ordered InSb₀.₂₅As₀.₇₅ (P4̄3m, No. 215) | r2SCAN+rVV10 | bulk-to-shear modulus ratio: 2.11 | vl: 4.01 km/s | shear wave velocity: 2.16 km/s | average acoustic velocity: 2.41 km/s | Debye temperature (ΘD): 232 K | κL,min: 0.48 W/mK
LaScGe₂ (Pnma, No. 62) | DFT (r2SCAN) | CIELAB lightness L*: 71 | a* value: 1 | CIELAB yellow-blue coordinate b*: -3 | chroma C*: 3
Na₂HfI₆ (R3̄, No. 148) | DFT (r2SCAN) | r2SCAN band gap without spin-orbit coupling: 2.50 eV
C10H9ClN4S (P-1) | r2SCAN+rVV10 | elastic stiffness C44: 8.9 GPa | elastic stiffness C55: 7.0 GPa | elastic stiffness C66: 6.2 GPa | elastic stiffness C14: 0.4 GPa | elastic stiffness C15: 4.2 GPa | elastic stiffness C16: -3.2 GPa
Ra₃In₂UO₉ (P3̄m1, No. 164) | DFT (r2SCAN) | avg. Bader vol. (Ra): 25.8 Å³ | avg. Bader vol. (In): 11.5 Å³ | avg. Bader vol. (U): 13.7 Å³ | avg. Bader vol. (O): 13.9 Å³
BiMgRuO₆ (P3̄1c, No. 163) | DFT (r2SCAN) | Ru–O nearest-neighbor distance: 1.94 angstrom | Bi–O nearest-neighbor distance: 2.13 angstrom | Mg–O nearest-neighbor distance: 2.16 angstrom
Mn₅O₈ (C2/m, No. 12) | r2SCAN+U shifted to the HSE06 gap | calculated absorption threshold measured from the band-gap energy: 0.03 eV | direct absorption onset at α = 10 μm⁻¹: 2.92 eV | direct absorption coefficient at 589 nm: 0.00 per μm | theoretical maximum power conversion efficiency of a 0.5 μm thick solar cell from direct absorption: 12.4 %
ordered YTe₀.₈S₀.₂ (I4/mmm, No. 139) | r2SCAN+rVV10 | 4d-projected local density of states at the Fermi level per eV per yttrium atom: 0.64 | 5s-projected local density of states at the Fermi level per eV per tellurium atom: 0.007 | 5p-projected local density of states at the Fermi level per eV per tellurium atom: 0.089 | 3p-projected local density of states at the Fermi level per eV per sulfur atom: 0.041
BaSi4O9 (P321) | hybrid DFT (HSE06) | calculated minimum direct energy gap: 6.45 eV | calculated energy gap including spin-orbit interaction: 6.45 eV
Ba₃Pd₂ThO₉ (P3̄m1, No. 164) | r2SCAN shifted to the HSE06 gap | calculated absorption threshold measured from the band-gap energy: 0.01 eV | direct absorption onset at α = 10 μm⁻¹: 2.35 eV | direct absorption coefficient at 589 nm: 7.0 per μm | theoretical maximum power conversion efficiency of a 0.5 μm thick solar cell from direct absorption: 26.3 %
TlBr₅ (Cm, No. 8) | r2SCAN+rVV10 | hole effective mass at 2° from the a axis: 0.92 mₑ | m*h,b: 1.3 mₑ | effective mass of holes at 2° to the ab-plane normal: 11 mₑ
Ir₂Cu (P3̄m1, No. 164) | DFT (r2SCAN) | shear modulus: 146 GPa | Young's modulus E: 375 GPa | Poisson ratio: 0.29 | volumetric mass density: 18.4 g/cm³ | bulk modulus: 290 GPa | universal anisotropy factor AU: 0.75